{"compound": "Hf1 Se4 Ta1", "space_group": "C2/m, No. 12", "method": "DFT (PBE)", "calculated energy band gap [eV]": 0.00}
{"compound": "A-type Y2O3", "space_group": "P-3m1", "measured": "Y2O3 (Ia-3): band gap 5.6 eV (approximate)", "method": "BLYP", "calculated minimum direct band gap [eV]": 4.360}
{"compound": "GaAlO3", "space_group": "R32", "method": "DFT (r2SCAN)", "unit-cell edge length a [Å]": 4.882, "unit-cell parameter c [Å]": 13.22}
{"compound": "H1 In1 O2 (100)", "space_group": "Pmn2₁, No. 31", "system": "6.6 Å film", "method": "revPBE", "remark": "doubtful: it includes the strain energy of another functional's geometry", "specific surface energy [J/m2]": 0.96}
{"compound": "C1 N1 Nb1 W1", "space_group": "Pmm2, No. 25", "method": "rev-vdW-DF2", "mean density of states in a window of roughly ±0.4 eV centred on EF [states/eV per atom]": 0.127}
{"compound": "Nb1 Ta5 (100)", "space_group": "P2/m, No. 10", "system": "11.4 Å film", "method": "DFT (PBEsol)", "WF [eV]": 4.06}
{"compound": "Mo2WO9", "space_group": "Cmmm", "method": "DFT (r2SCAN)", "E_f [eV atom⁻¹]": -2.06}
{"compound": "N2 Ru1 Zr1 (112̄0)", "space_group": "R3̄m, No. 166", "system": "8.2 Å film", "method": "DFT (PBEsol)", "WF [eV]": 4.04}
{"compound": "Au3 Mo1 Pt3 W1", "space_group": "I4mm, No. 107", "method": "DFT (PBEsol)", "remark": "doubtful: it includes the strain energy of another functional's geometry", "E_f [eV atom⁻¹]": 0.30}
{"compound": "Ge1 N4 Si2", "space_group": "I4̄2d, No. 122", "method": "GFN1-xTB (tight binding)", "calculated energy band gap [eV]": 3.53}
{"compound": "β-copper(I) chloride (112̄0)", "system": "7.7 Å film", "method": "PW91", "IP [eV]": 5.25}
{"compound": "cubic silver oxide (111)", "system": "11.1 Å film", "method": "DFT (PBE)", "IP [eV]": 5.07}
{"compound": "SnSi3", "space_group": "P3m1", "system": "(11-20) surface, 8.0 Å film, hydrogen-capped", "method": "HSEsol", "CBM depth below vacuum [eV]": 3.07}
{"compound": "Li2InAlS4", "space_group": "I-4", "method": "r²SCAN+D3(BJ)", "calculated widest DOS gap near the Fermi level EF [eV]": 3.541, "calculated occupied-unoccupied gap [eV]": 3.541}
{"compound": "bcc tungsten (111)", "system": "7.3 Å film", "measured": "W (Im-3m): mean surface energy 2.8 J/m² (solid-vapor surface)", "method": "DFT (PBEsol)", "specific surface energy [J/m2]": 4.09}
{"compound": "rutile hafnium oxide (001)", "system": "8.0 Å film", "measured": "HfO2 (phase not stated): electron affinity 2.5 eV", "method": "RPBE", "CBM depth below vacuum [eV]": 1.87}
{"compound": "NbSiC2", "space_group": "P3m1", "system": "neutral C vacancy (site 4 of 6), 48-atom cell", "method": "DFT (PBEsol)", "avg. 1NN radial relaxation around the defect (+ outward, − inward) [Å]": -0.248, "maximum host-atom displacement Δr_max [Å]": 0.285}
{"compound": "orthorhombic barium disilicide", "measured": "band gap 1.3 eV", "method": "DFT (PBE)", "calculated widest DOS gap near the Fermi level EF [eV]": 0.791, "calculated occupied-unoccupied gap [eV]": 0.791}
{"compound": "C1 N2 Zr3 (101̄0)", "space_group": "P3̄m1, No. 164", "system": "5.6 Å film", "method": "DFT (PBEsol)", "specific surface energy [J/m2]": 2.97}
{"compound": "IrSn4", "space_group": "Ccce", "system": "(110) surface, 11.3 Å film", "method": "DFT (r2SCAN)", "remark": "doubtful: it includes the strain energy of another functional's geometry", "specific surface energy [J/m2]": 0.76}
{"compound": "Co2 Mn1 Ni1 (110)", "space_group": "Pmm2, No. 25", "system": "6.1 Å film", "method": "DFT (PBE)", "specific surface energy [J/m2]": 1.99}
{"compound": "Si4 Ti1 V1 (110)", "space_group": "F222, No. 22", "system": "6.1 Å film", "method": "DFT (PBE)", "mean density of states in a window of roughly ±0.2 eV centred on EF [states/eV per atom]": 0.858}
{"compound": "Mo1 Se3 Te1 W1", "space_group": "P3m1, No. 156", "system": "P_Te defect, 1 in 4", "method": "rev-vdW-DF2", "unit-cell edge length a [Å]": 3.345, "unit-cell parameter c [Å]": 13.18, "average bond length at the dopant site (3 nearest neighbors) [Å]": 2.426, "change in cell volume per atom [%]": -1.799}
{"compound": "Au1 Li1 Sn1 (112̄0)", "space_group": "P6₃/mmc, No. 194", "system": "9.5 Å film", "method": "DFT (PBE)", "specific surface energy [J/m2]": 0.63}
{"compound": "As1 Ga2 N1 (112̄0)", "space_group": "P3m1, No. 156", "system": "7.1 Å film", "method": "optB86b-vdW", "calculated minimum direct band gap [eV]": 0.607}
{"compound": "Cd3 Mg1 Te4 (112̄0)", "space_group": "R3m, No. 160", "system": "6.9 Å film", "method": "DFT-LDA", "CBM depth below vacuum [eV]": 3.65}
{"compound": "Hf6 O1", "space_group": "P3̄1c, No. 163", "system": "Hᵢ⁰ defect, 42-atom cell", "method": "DFT-LDA", "mean density of states in a window of roughly ±0.4 eV centred on EF [states/eV per atom]": 0.640}
{"compound": "B2 Co1 Ni3 (110)", "space_group": "Fmm2, No. 42", "system": "5.4 Å film", "method": "MACE-MPA-0 (machine-learned potential)", "specific surface energy [J/m2]": 2.79}
{"compound": "Hf1 Sn1 (001)", "space_group": "P2₁3, No. 198", "system": "11.2 Å film", "method": "DFT (PBE)", "mean density of states in a window of roughly ±0.2 eV centred on EF [states/eV per atom]": 0.593}
{"compound": "nitratine (sodium nitrate)", "system": "V_Na⁰ defect, 40-atom cell", "method": "DFT (PBEsol)", "avg. 1NN radial relaxation around the defect (+ outward, − inward) [Å]": 0.095, "maximum host-atom displacement Δr_max [Å]": 0.130}
{"compound": "S5 Se1 W3", "system": "atomically thin sheet", "method": "DFT (PBE)", "remark": "doubtful", "IP [eV]": 5.75}
{"compound": "CrSBr", "space_group": "Pmmn", "system": "sheet, 2 layers", "method": "MS2", "net magnetization [μB/atom]": 1.00}